Simulation summary

When Ir(acac)(CO)₂* → Ir(CO)₂* + acac* on Ir(211) with 4.4 Al per nm² preadsorbed (1.82 nm² cell, acac: acetylacetonate) is calculated with harmonic transition-state theory on optB88-vdW//rev-vdW-DF2 (remark: the same calculation in rev-vdW-DF2 missed its lab check on clean surfaces' barriers; an adsorbed state may be short-lived; no saddle, as the path falls straight to the products; may be too fast, as any rise to the separated fragments isn't counted), the log10(k_1/s⁻¹), forward step, T = 200 °C is 10.7, the log10(k_1/s⁻¹), forward step, T = 300 °C is 10.8 and the log10(k_1/s⁻¹), forward step, T = 400 °C is 10.9.
We ran harmonic transition-state theory on RPBE//rev-vdW-DF2 on the reaction RuCl2(CO)3* → RuCl(CO)3* + Cl* on Ru(0001) precovered with 9.8 H per nm² (1.02 nm² cell) (remark: may be too fast, as any rise to the separated fragments isn't counted) and found that its log10(k_1/s⁻¹), forward step, T = 200 °C is 11.9, its log10(k_1/s⁻¹), forward step, T = 300 °C is 12.1, its log10(k_1/s⁻¹), forward step, T = 400 °C is 12.1 and its log10 of the reactive sticking probability at 300 °C, assuming no blocking by the layer is 0.0.
When *MoO₂I₂ → *MoOI₂ + *O on CO*-precovered Mo(110), 10.7 CO* nm⁻² (surface cell area 1.12 nm²) is calculated with harmonic transition-state theory on r²SCAN+rVV10//rev-vdW-DF2 (remark: the same calculation in rev-vdW-DF2 missed its lab check on clean surfaces' barriers; the layer rearranges into a higher form than its reference, and a lower one may exist; the saddle has no imaginary mode on a rigid slab; may be too fast, as any rise to the separated fragments isn't counted), the log10(k_1/s⁻¹), forward step, T = 200 °C is 4.5, the log10(k_1/s⁻¹), forward step, T = 300 °C is 5.9 and the log10(k_1/s⁻¹), forward step, T = 400 °C is 6.9.
We ran harmonic transition-state theory on optB88-vdW//rev-vdW-DF2 on loss of N(CH₃)₂ from adsorbed Al(N(CH₃)₂)(C₂H₅), giving Al(C₂H₅)* + N(CH₃)₂* on Al-terminated D023-ZrAl₃(110) (remark: the same calculation in rev-vdW-DF2 missed its lab check on barriers) and found that its log10(k_1/s⁻¹), forward step, T = 200 °C is 6.0, its log10(k_1/s⁻¹), forward step, T = 300 °C is 7.4, its log10(k_1/s⁻¹), forward step, T = 400 °C is 8.3 and its log10 of the reverse rate constant in s⁻¹ at 300 °C, per site at unit coverages is 6.8.